Calculated properties

MACE-MPA-0 (machine-learned potential) gives Sb substituting for Se (site 3 of 3) in TaPtSSe3 (space group P3m1) (1 in 12) (remark: doubtful: it includes the strain energy of another functional's geometry) a substitutional energy of 0.35 eV. rVV10 gives In substituting for Pb (5-fold site) in Pb3CdS4 (space group Imm2) (1 in 9) a substitutional energy of 0.47 eV. hybrid DFT (HSE06) gives substitutional Sr on the Ca site (next to 12 Au and 2 Ca) in Ca2Au3Bi (space group P6/mmm, No. 191) (1 in 12) a substitutional energy of -0.10 eV. DFT (LDA) gives substitutional Se on the S site (site 2 of 2) in MgZnS2 (space group Pna21, No. 33) (1 in 16) (remark: doubtful: it includes the strain energy of another functional's geometry) a substitutional energy of 0.61 eV. r2SCAN+D3(BJ) predicts that substitutional Sr on the Ba site in BaPdTe (space group P63/mmc, No. 194) (1 in 8) has a substitutional energy of 0.24 eV. DFT (LDA) predicts that substitutional Ag on the Mg site in MgIn2 (space group I4/mmm, No. 139) (1 in 9) (remark: doubtful: it includes the strain energy of another functional's geometry) has a substitutional energy of 0.22 eV. DFT (PBEsol) predicts that substitutional Sn on the Mg site in trimagnesium dinitride (Mg3N2) (space group Ia-3, No. 206) (1 in 24) has a substitutional energy of 3.13 eV. DFT (r2SCAN) gives substitutional Ga on the Pb site (site 2 of 2) in LiIrPb2O6 (space group R3, No. 146) (1 in 8) a substitutional energy of -1.01 eV. r2SCAN+rVV10 gives substitutional Mn on the Fe site in FePt5 (space group P-62m, No. 189) (1 in 6) a substitutional energy of -0.71 eV. DFT (r2SCAN) gives substitutional Fe on the Co site in cobalt monoboride (CoB) (space group I41/amd, No. 141) (1 in 16) (remark: doubtful: it includes the strain energy of another functional's geometry) a substitutional energy of -0.05 eV. DFT (r2SCAN) gives V substituting for Ti in TiW7 (space group P4/mmm) (1 in 4) a substitutional energy of 0.03 eV. DFT (PBEsol) gives substitutional Pd on the Pt site in ScPtGe (space group Pnma, No. 62) (1 in 8) a substitutional energy of 0.42 eV. hybrid DFT (HSE06) gives substitutional Li on the Ga site in Mg14InGa (space group P4/mmm, No. 123) (1 in 4) a substitutional energy of 0.35 eV. MS1 gives substitutional Sb on the Bi site in Sr2Bi2O5 (space group P21/c, No. 14) (1 in 8) (remark: doubtful: it includes the strain energy of another functional's geometry) a substitutional energy of -0.79 eV. hybrid DFT (HSE06) predicts that substitutional N on the O site (next to 2 Pt) in Ca2PtO4 (space group Pbam, No. 55) (1 in 16) has a substitutional energy of 3.55 eV. PET-OMat-S (machine-learned potential) predicts that substitutional Mo on the Au site in L12 Au3Cu (1 in 24) has a substitutional energy of 1.63 eV. r2SCAN+rVV10 gives I substituting for Se (next to 3 Nb) in NbMoS2Se2 (space group P3m1) (1 in 8) (remark: doubtful: it includes the strain energy of another functional's geometry) a substitutional energy of 0.02 eV. r2SCAN+D3(BJ) predicts that Ta substituting for Zn in chalcopyrite ZnSnAs2 (space group I-42d) (1 in 8) has a substitutional energy of 2.33 eV. hybrid DFT (HSE06) gives P substituting for O in LaRu4Cu3O12 (space group Im-3) (1 in 24) (remark: doubtful: this method may have relaxed the cell to another structure than the given one) a substitutional energy of 1.98 eV. PET-OMAD-S (machine-learned potential) predicts that substitutional Al on the Ga site in MgPd2Ga (space group P63/mmc, No. 194) (1 in 8) has a substitutional energy of -0.23 eV. DFT (PBEsol) predicts that substitutional Sn on the Bi site in CaScBi2 (space group R-3m, No. 166) (1 in 14) has a substitutional energy of 0.32 eV. DFT (r2SCAN) predicts that substitutional vanadium on the Zr site in dizirconium silicide (Zr2Si) (space group I4/mcm, No. 140) (1 in 16) has a substitutional energy of 1.22 eV. r2SCAN+rVV10 gives substitutional Na on the W site in nickel tungsten oxide (NiWO4) (space group P2/c, No. 13) (1 in 4) (remark: not the ground state; doubtful: it includes the strain energy of another functional's geometry) a substitutional energy of 8.87 eV. hybrid DFT (HSE06) gives substitutional Ag on the In site (5-fold site) in SrMgIn3 (space group I-4m2, No. 119) (1 in 15) a substitutional energy of 0.04 eV. r2SCAN+SOC gives substitutional Ag on the Hg site in Cd3HgTe4 (space group Amm2, No. 38) (1 in 4) (remark: doubtful: it includes the strain energy of another functional's geometry) a substitutional energy of 0.57 eV. vdW-DF2 predicts that substitutional Pd on the Al site in delafossite copper aluminum dioxide (space group R-3m, No. 166) (1 in 13) (remark: doubtful: it includes the strain energy of another functional's geometry) has a substitutional energy of 7.57 eV. OFR2 gives substitutional Rh on the Sc site (8-fold site) in Sc5Si3 (space group P63/mcm, No. 193) (1 in 20) (remark: doubtful: it includes the strain energy of another functional's geometry) a substitutional energy of 0.25 eV. r2SCAN+SOC predicts that substitutional Lu on the Sn site in Cu3Au-type Pt3Sn (1 in 8) has a substitutional energy of -2.98 eV. DFT (PBEsol) gives substitutional Se on the As site in Zn2Si2P3As (space group C2, No. 5) (1 in 4) a substitutional energy of 0.46 eV. HSE06+D3(BJ) gives substitutional As on the Se site (site 5 of 5) in In3Ga5Se5S3 (space group P3m1, No. 156) (1 in 15) (remark: doubtful: the cell isn't fully relaxed) a substitutional energy of 2.25 eV. DFT (PBEsol) predicts that Ga substituting for Si in K2SiAs2 (space group Ibam) (1 in 10) has a substitutional energy of 0.34 eV. hybrid DFT (HSE06) predicts that substitutional Ag on the Ni site in Ti3NiGe2Si2 (space group Pm, No. 6) (1 in 4) has a substitutional energy of 1.56 eV.